compound  symmetry  system  theory  remark  result
reaction AlH2(acac)* → AlH(acac)* + H* on Al/Cu-terminated θ-CuAl2(101)  -  acac: acetylacetonate  RPBE//rev-vdW-DF2  this method puts whole depositions too far uphill  reaction energy for separately adsorbed reactants and products -0.35 eV
SiO₂ on (112̄0)-oriented SiC (4H polytype)  -  C atom (bonded to 1 C at 1.57 Å and 3 Si at 1.91 to 1.96 Å; 1.7 Å from the defect's centre; 5.2 Å into the 4H-SiC from the interface) at a Si vacancy (charge +1; spin moment 1 μB; 5.3 Å into the 4H-SiC from the interface) in a stack  hybrid DFT (HSE06)  one small model of the interface; atoms move off their sites  ground-state IAO charge of C -0.75 e
MoP  P6̄m2  V_Mo–N complex, N next to 3 P and 1 Mo, including the vacancy's formation, N taken from N2 gas, removed Mo referred to the pure element  RPBE on rescaled r²SCAN geometries  not checked against measurements  dissolution energy neglecting zero-point vibrations 4.05 eV; E_sol incl. r2SCAN ZPE 4.08 eV
P21/c monoclinic phase of HfO₂ with Sr dopants on 3.12% of cation sites and Mo co-dopants on 3.12%  -  stress-free, one quasi-random Hf30SrMoO64 cell  r²SCAN+rVV10  not checked against measurements  tr(ε_∞)/3 4.72
reaction [Ru(C₂H₈N₂)₂(H₂O)₂]³⁺ ⇌ [Ru(C₂H₈N₂)₂(OH)(H₂O)]²⁺ + H⁺ in aqueous solution  -  ligand, in any protonation state: ethylenediamine  PBE0-D3(BJ)/SMD//B3LYP-D4 with 12 explicit outer waters  the same calculation in ωB97M-V/SMD missed its lab check; the method's mean absolute error on like measurements is 2.2 log units  pKa (25 °C) 0.5
first intermediate in the aqueous cleavage of the Si-H bond of SiH3-H by OH⁻ with N(CH3)4⁺  -  3 further explicit waters, etchant at 1 mol/L, its parts already together, associative path; at this point: adduct  B3LYP-D4/C-PCM  -  d(Si–H) for the bond to the leaving group 1.500 angstrom; length of the new Si-O bond 1.927 angstrom; angle between the newly formed bond and the leaving-group bond 89 deg
reaction Ti(N(CH3)2)3(Cp)* → Ti(cyclo[CCHCHCHCH])(N(CH3)2)3* + H* on Si-terminated C54-TiSi2(111) precovered with 7.7 CH3 per nm²  -  1.82 nm² cell  harmonic transition-state theory on optB88-vdW//rev-vdW-DF2  the same calculation in rev-vdW-DF2 missed its lab check on clean surfaces' barriers; the barrier may be too high, as the path starts above the reactants' lowest state; the surface itself rearranges; the layer rearranges into a higher form than its reference, and a lower one may exist; may be too fast, as any rise to the separated fragments isn't counted  log10(reaction probability per collision from the gas) at 300 °C, site blocking by the layer ignored -27.4
BN  F4̄3m  boron-site vacancy, net spin 2 μB at charge +1 and 3 μB at charge 0, in a metastable form at charge +1  hybrid DFT (HSE06)  may be a broken-symmetry spin state  mass-weighted atomic displacement between the relaxed +1 and 0 charge states 0.45 amu^½ Å; largest single-atom relaxation between charge states +1 and 0 0.05 angstrom
polar orthorhombic (Pca21) HfO₂ with La on 6.25% of the cation sites and Nb on 6.25% of the cation sites  -  (001) film at +2% biaxial strain, one quasi-random Hf28La2Nb2O64 cell, lowest unconstrained path found for polarization reversal in 32 formula units  DFT (PBEsol)  not checked against measurements; the path passes a structure below both polar states  energy barrier to polarisation reversal, ΔE_b 7.6 meV per formula unit
amorphous InGaZnO4  -  O atom (neighbours Ga at 1.81 Å (which has 4 O), In at 2.17 Å (5 O), In at 2.21 Å (6 O); 3.6 Å from the defect) at an O vacancy with one H 4.1 Å away (charge 0; as H on metal; the missing O was bonded to 2 In, 1 Ga and 1 Zn; the metals nearest to the vacant site are In at 1.9 Å, In at 2.1 Å, Zn at 2.2 Å, Ga at 3.3 Å and Ga at 3.4 Å)  DFT (r2SCAN)  not checked against measurements; a learned potential made the glass; it may ionize in a larger cell; this form is never the stable one in HSE06  ¹⁷O isotropic hfcc -61.2 MHz; principal ¹⁷O HFCC (smallest in magnitude) -50.4 MHz; ¹⁷O HFC tensor principal value of intermediate magnitude -50.6 MHz; principal value of A(¹⁷O) with the largest magnitude -82.7 MHz
amorphous gallium zinc oxide with an atomic Ga:Zn ratio of 1:1  -  Zn atom (bonded to 4 O; 3.53 Å from the defect) at interstitial H (charge -1; as a hydroxyl; nearest metals Zn at 2.4 Å, Ga at 2.5 Å, Ga at 2.6 Å, Zn at 2.6 Å and Ga at 2.9 Å)  DFT (r2SCAN)  not checked against measurements; a learned potential made the glass; metals trap two of the electrons; without the cell's charged background, about 0.2 eV higher per unit of positive charge; with the core hole its sign may differ  Zn 1s BE shift (initial state only) vs. mean Zn BE of the defect-free film -0.04 eV; Zn 1s binding energy shift in the initial-state approximation, relative to the same atom without the defect 0.07 eV
amorphous Ga-Zn oxide (Ga:Zn = 1:2)  -  Ga atom (bonded to 4 O at 1.83 to 1.92 Å), defect-free, quenched sample 3  HSE06 on r²SCAN geometries  such values missed their lab check; a learned potential made the glass  gallium-71 quadrupolar coupling C_Q 12.0 MHz
amorphous phase of In-Ga-Zn-O with 3:2:1 cation stoichiometry  -  O atom (bonded to 1 In and 1 Ga; to 2 In and 1 Ga without the defect; 2.73 Å from the defect) at an O vacancy holding one H (charge +1; as H on metal; the missing O was bonded to 2 In and 2 Ga; nearest metals Ga at 1.8 Å, Ga at 2.1 Å, In at 2.5 Å, In at 2.6 Å and In at 3.6 Å)  HSE06 on r²SCAN geometries  such values missed their lab check; a learned potential made the glass  ¹⁷O C_Q 6.36 MHz
corundum (Al₂O₃)  -  hafnium replacing aluminum next to gallium replacing aluminum, charge 0, spin 1/2, about C3 symmetry, nucleus: Al with 6 O at 1.80 to 2.00 Å, 3.79 Å from the atom with the most spin, mean of 3 alike  r²SCAN on HSE06 geometries  this charge is never the stable one  ²⁷Al nuclear quadrupole coupling constant (NQCC) -4.80 MHz; Voronoi spin population of the atom 0.003 electrons
amorphous phase of In-Ga-Zn-O with 5:1:6 cation stoichiometry  -  O atom (neighbours Zn at 1.90 Å (which has 4 O), In at 2.13 Å (6 O), In at 2.17 Å (6 O), In at 2.40 Å (6 O)), defect-free, quenched sample 7  DFT (r2SCAN)  not checked against measurements; a learned potential made the glass  O 1s BE shift (initial state only) vs. mean O BE of the defect-free film -0.25 eV
amorphous indium zinc oxide with an atomic In:Zn ratio of 2:1  -  O atom (bonded to 4 In; 3.89 Å from the defect) at an O vacancy holding one H (charge +1; as H on metal; the missing O was bonded to 4 In; nearest metals In at 2.1 Å, In at 2.2 Å, In at 2.4 Å, In at 2.8 Å and Zn at 3.7 Å)  HSE06 on r²SCAN geometries  such values missed their lab check; a learned potential made the glass; the structure isn't a minimum in HSE06  ¹⁷O C_Q 3.30 MHz
Ru(0001), with a full layer of H in fcc hollows  -  Si atom (bonded to 2 H and 2 N, and to 3 Ru of the surface) of intact adsorbed SiH2(NEt2)2, coverage 0.63 per nm²  r²SCAN ΔSCF on r²SCAN+rVV10 geometries  not checked against measurements; at best metastable, as a reacted form is lower  core-level Si 2p3/2 binding-energy shift (relative to Si bonded to 2 H and 2 N in gaseous SiH2(NEt2)2, after adding the adsorbate-free surface's work function) -0.49 eV; initial-state part of the Si 2p3/2 shift (relative to Si bonded to 2 H and 2 N in gaseous SiH2(NEt2)2, after adding the adsorbate-free surface's work function) 2.16 eV; final-state (screening) part of the Si 2p3/2 shift (relative to Si bonded to 2 H and 2 N in gaseous SiH2(NEt2)2, after adding the adsorbate-free surface's work function) -2.65 eV
Cu  Fm3̄m  Ni randomly substituted for Cu, 25.0 per 100 lattice sites  r²SCAN on PBEsol geometries  -  approximate Cu share of the projected DOS at the Fermi level 39 %; approximate Ni share of the projected DOS at the Fermi level 61 %
tetragonal P42/nmc ZrO₂ with Ba and Mo substituting 3.12% and 3.12% of the cations, respectively  -  stress-free, one quasi-random Zr30BaMoO64 cell  DFT-LDA  not checked against measurements  tr(ε_∞)/3 5.62
β-Ga₂O₃ film (C2/m phase, (100) orientation, free-standing, 6 cation layers)  -  indexed on a 12.2 × 3.0 × 5.8 Å cell, 2×1 cell, bare, doped with 1 Al for Ga per 35 Å² cell, dopants in the outermost cation layer  r²SCAN+rVV10  not checked against measurements; the k-mesh can miss a band edge  ionization energy of the surface near the dopants 7.30 eV; ionization energy at the surface far from the dopants 7.35 eV; electron affinity (E_vac − E_C), near-dopant face 4.34 eV; depth of the conduction band minimum below the vacuum level of the far face 4.39 eV; calculated energy gap (counting any surface states) 2.95 eV
transition state of the gas-phase oxygen transfer Rh(hfac)(CO) + N2O → RhO(hfac)(CO) + N2  -  triplet path; hfac: hexafluoroacetylacetonate  ωB97X-D3(BJ)  -  N-O distance (breaking bond) 1.33 angstrom; Mayer bond order for the N-O bond being cleaved 1.09; r(Rh–O) for the bond being formed 2.12 angstrom; Rh–O Mayer bond order (forming bond) 0.58
β-Si3N4  P63/m  Os on Si's site, charge +2, spin 1, about Cs symmetry, nucleus: Si with 4 N at 1.71 to 1.79 Å, 3.1 Å from the atom with the most spin, mean of 2 alike  PBEsol on HSE06 geometries  the ground state is unsure  Voronoi spin population of the atom 0.013 electrons
hydroxylated (101) face of α-cristobalite SiO₂ with 4.9 OH nm⁻² present as single silanols  -  band of the bend of OH bonded to Hf (the lower in wavenumber of 2 such; one mode per cell) at the reacting site after the step O-Hf(C5H5)(OH)2* + H2O → O-Hf(OH)3* + CpH (earlier: HfCp(NMe2)3 binds at O-H and loses NMe2 as HNMe2, then H2O replaces the grafted group's NMe2 with OH, releasing HNMe2 (twice)), 1.6 nm² cell  DFT (PBEsol)  not checked against measurements; the product may have lower forms  IR band intensity per simulation cell (electric field along the surface normal) 11 km/mol
freestanding (010)-oriented nonpolar Pbcn HfO₂ thin film with a thickness of 6 cation layers  -  indexed on a 4.9 × 5.7 × 5.2 Å cell, with 1 H2O taken up on each face per 25 Å² cell  HSE06 on r²SCAN+rVV10 geometries  the same calculation in r2SCAN+rVV10 missed its lab check; it may have no barrier to the lower form; only metastable  γ_surf (mean of both faces, relative to the crystal and free H2O at 0 K) 0.64 J m⁻²; adsorption energy per H₂O relative to the bare film (negative if favorable) -1.228 eV
NiSi₂  Fm3̄m  nickel diffusion via vacancies, self-diffusion, rich limits set by the pure elements or spontaneous vacancies, ignoring other compounds  RPBE on r²SCAN geometries  the same calculation in r2SCAN missed its lab check; diffusion in real samples may be far faster  Q with thermal equilibrium vacancies (Ni-rich limit) 5.17 eV; Q with thermal equilibrium vacancies (Si-rich limit) 4.23 eV
F-covered GaN(0001) having three F atoms for each four uppermost Ga  -  1.05 nm² cell  r²SCAN+rVV10  the polar slab has an unscreened field  VBM of the upper half of the slab vs. vacuum -8.38 eV; lowest empty level of the top half of the slab, measured from vacuum -5.87 eV
a-TiSi₂O₆  -  one triplet O2 molecule, at one cell's lowest site, centred 2.61 Å from the nearest atom of the undisturbed glass, closest contact O to Ti 2.57 Å  r²SCAN+rVV10  not checked against measurements; a learned potential made the glass; the search can miss sites where the gas takes an electron or reacts  ΔE_sol (free gas → dissolved state, negative if exothermic) -0.26 eV; ZPE correction to E_sol 0.04 eV
reactant complex of the gas-phase protolysis SiH(N(CH3)2)3 + HCOOH → SiH(N(CH3)2)2(OCHO) + HN(CH3)2  -  singlet  ωB97X-D3(BJ)  -  silicon–nitrogen distance for the bond that the reaction cleaves 1.75 angstrom; Si-N MBO (bond broken on reaction) 0.99; hydrogen–oxygen distance for the bond that the reaction cleaves 1.01 angstrom; H-O MBO (bond broken on reaction) 0.86; Si-O bond distance (bond that forms during the reaction) 3.57 angstrom; Mayer bond order (MBO) of the Si–O bond created during the reaction 0.00
SiH₃CH₃* → CH₃* + SiH₃* on TaSi₂(101̄2) with Si termination and a N(CH₃)₂ precoverage of 3.9 per nm²  -  1.53 nm² cell  r²SCAN+rVV10//rev-vdW-DF2  the same calculation in rev-vdW-DF2 missed its lab check on clean surfaces' barriers; the layer rearranges into a higher form than its reference, and a lower one may exist; only an estimate, as no saddle converged; the clean surface's value is doubtful  ΔE_TS relative to the clean surface (gas-phase reference for both) 1.67 eV
Cu adatom on monolayer WS₂, biaxial tensile strain ε = 1.5%, single-adatom limit  -  -  transition-state theory on r²SCAN+rVV10  this method missed its lab check on barriers  adatom hop rate per path along the easy diffusion direction at 25 °C 1.6e+08 s⁻¹; adatom hop rate per path along the easy diffusion direction at 100 °C 1.2e+09 s⁻¹; adatom hop rate per path along the easy diffusion direction at 250 °C 1.3e+10 s⁻¹; adatom hop rate per path along the easy diffusion direction at 400 °C 4.7e+10 s⁻¹
interstitial Ni in p-OSG (SiCOH), CH3/Si = 2/3  -  charge +1, mean over cells  DFT (r2SCAN)  the glass is a bond-switching model  atoms-in-molecules charge of Ni at the migration TS 0.72 e; total magnetic moment at the transition state of migration 1 μ_B; distance from Ni to its nearest atom at the transition state of migration 1.77 angstrom; E_strain of the glass (transition state of migration) 0.81 eV
single Bi adatom on clean NiAl(110)  -  -  rev-vdW-DF2  the same calculation in r2SCAN+rVV10 missed its lab check on metal adatoms  E_b of the adatom relative to the free atom (negative = bound) -3.417 eV